DFT results

Task: estimate the LAK result for tetragonal TiPbO<sub>3</sub> (No. 99).
Answer: calculated largest energy gap near the Fermi level 2.339 eV and calculated HOMO-LUMO energy gap ΔE<sub>HL</sub> 2.339 eV

Task: estimate the GGA-PBE result for substitutional Pb on the Sb site (PbSb) in half-Heusler CoZrSb (No. 216) (1 in every 8 substituted) (remark: doubtful).
Answer: calculated largest energy gap near the Fermi level 0.926 eV

Task: estimate the PBE0@PBE result for Hf2ZrMoO8 (Amm2) (remark: doubtful).
Answer: calculated largest energy gap near the Fermi level 3.616 eV

Task: estimate the GGA-PBE result for Hg<sub>3</sub>CdMgS<sub>5</sub> (No. 44).
Answer: calculated largest energy gap near the Fermi level 0.410 eV and calculated HOMO-LUMO energy gap ΔE<sub>HL</sub> 0.410 eV

Q: What does r2SCAN+rVV10 give for substitutional Sb on the Se site (SbSe) (3-fold site) in a sheet of Bi<sub>2</sub>Se<sub>3</sub> (Sb doping level: 16.7%) (remark: doubtful: the k-mesh, or the interpolation on it, may be too coarse)?
A: The calculated largest energy gap near the Fermi level is 0.541 eV.

Task: estimate the PBE+D3(BJ) result for BiInO3 (R32).
Answer: calculated largest energy gap near the Fermi level 1.712 eV and calculated HOMO-LUMO energy gap ΔE<sub>HL</sub> 1.712 eV

Q: What does optB88-vdW give for a neutral Te vacancy in W2S2SeTe (P3m1) (24-atom cell)?
A: The calculated largest energy gap near the Fermi level is 0.248 eV and the calculated HOMO-LUMO energy gap ΔE<sub>HL</sub> is 0.248 eV.

Task: estimate the r²SCAN result for HgMnSe<sub>2</sub> (No. 8).
Answer: calculated largest energy gap near the Fermi level 0.475 eV and calculated HOMO-LUMO energy gap ΔE<sub>HL</sub> 0.475 eV

Task: estimate the GFN1-xTB (tight binding) result for substitutional Sb on the Ge site (SbGe) in ordered Ge<sub>0.125</sub>Si<sub>0.875</sub> (No. 25) (1 in every 4 substituted).
Answer: calculated largest energy gap near the Fermi level 0.216 eV and calculated HOMO-LUMO energy gap ΔE<sub>HL</sub> 0.000 eV

Q: What does HSE give for substitutional Bi on the Sb site (BiSb) (4-fold site) in B<sub>2</sub>AlAsSb<sub>2</sub> (No. 156) (1 in every 8 substituted)?
A: The calculated largest energy gap near the Fermi level is 1.196 eV and the calculated HOMO-LUMO energy gap ΔE<sub>HL</sub> is 1.196 eV.

Q: What does HSE give for a neutral Sc-on-Ga antisite (ScGa) (site 1 of 6) in Ga<sub>6</sub>AlScO<sub>12</sub> (No. 1) (40-atom host supercell)?
A: The calculated largest energy gap near the Fermi level is 4.506 eV and the calculated HOMO-LUMO energy gap ΔE<sub>HL</sub> is 4.506 eV.

Q: What does PBE+D3(BJ) give for substitutional Ca on the Li site (CaLi) (next to 4 Bi and 4 Li) in cubic BiLi<sub>3</sub> (1 in every 24 substituted) (remark: doubtful)?
A: The calculated largest energy gap near the Fermi level is 0.364 eV.
In experiments on undoped BiLi3 (Fm-3m), the band gap is 0.7 eV (thermal gap).